DFT results

HfO2/SiO2/Si(110), Si dangling bond (backed by three Si, a centre of the Pb family) near the interface, 0.7 Å into the Si from interface 1, the upper (110) face of Si against SiO2, total charge 0, reaction: Si• + H2 → Si-H + H
functional: RPBE
remark: one path at one site in one model; a doubtful saddle; no saddle lies above both ends; the same calculation in HSE06 missed its lab check
saddle-point energy relative to the neutral dangling bond and H2 at infinite separation: 1.59 eV

an N dangling bond (backed by three Ga) near the interface of Al2SiO5 on GaN(0001), 1.1 Å into the GaN from interface 2, the N face, (000-1), of GaN against Al2SiO5, total charge 0, reaction: N• + H2 → N-H + H
functional: r2SCAN+rVV10
remark: one path at one site in one model; a doubtful saddle; no saddle lies above both ends; the released atom ends up bonded, not free; not checked against measurements
saddle-point energy relative to the neutral dangling bond and H2 at infinite separation: 0.56 eV